Computed values

## Sc2MnFeO6 in R3
revPBE results
remark: not the ground state; doubtful: it includes the strain energy of another functional's geometry
heat of formation: -2.41 eV/atom

## W2S3Te in P3m1
PET-MAD-S 1.6 (machine-learned potential) results
remark: doubtful: it includes the strain energy of another functional's geometry
heat of formation: -0.67 eV/atom

## γ-Ge3N4 in Fd-3m
GGA-PBE results
heat of formation: 0.08 eV/atom
measured: Ge3N4 (phase not stated): formation enthalpy = -68.2 kJ/mol (298 K)

## Ga3AlN4 in Pm, Pm order with 38% unlike pairs
r²SCAN results
remark: doubtful: it includes the strain energy of another functional's geometry
heat of formation: -0.85 eV/atom

## ordered PbHg$_{0.5}$Zn$_{0.5}$S$_2$ in Cm
MACE-MPA-0 (machine-learned potential) results
heat of formation: -0.42 eV/atom

## Ca2HgB2O6 in R-3m
MACE-MPA-0 (machine-learned potential) results
heat of formation: -2.36 eV/atom

## NaCu$_3$O$_2$ in R$\bar{3}$m
PBE+D3(BJ) results
remark: doubtful: it includes the strain energy of another functional's geometry
heat of formation: -0.55 eV/atom

## ordered Si$_{0.5}$Ge$_{2.5}$N$_4$ in Pm
rev-vdW-DF2 results
remark: doubtful: it includes the strain energy of another functional's geometry
heat of formation: -0.22 eV/atom